First-principles data

HSE06-D3//r2SCAN+rVV10 predicts that (3-aminopropyl)triethoxysilane adsorbed on amorphous SiO2 with 4.1 Si-CH3 per nm² (undissociated, 0.69 molecules/nm²) (remark: not checked against measurements; one small patch, and a learned potential made the glass) has an adsorption energy (negative if bound) of -1.01 eV.
ωB97M-V//r2SCAN+rVV10 gives hexafluorobutadiene adsorbed on β-Si3N4(0001) with 6.0 OH and 6.0 NH per nm² (undissociated, 0.67 molecules/nm²) (remark: not checked against measurements; the surface is metastable, as it has a lower form) an adsorption energy (negative if bound) of -0.57 eV.
HSE06-D3//r2SCAN+rVV10 gives EtSH adsorbed on bare monoclinic HfO2(-111) (undissociated, 0.76 molecules/nm²) (remark: not checked against measurements; at best metastable, as a reacted form is lower in r2SCAN+rVV10) an adsorption energy (negative if bound) of -1.25 eV.
HSE06-D3//r2SCAN+rVV10 predicts that HF adsorbed on bare amorphous InGaZnO4 (coverage 0.86 per nm², intact) (remark: not checked against measurements; one small patch, and a learned potential made the glass; at best metastable, as a reacted form is lower in r2SCAN+rVV10) has an adsorption energy (negative if bound) of -0.71 eV.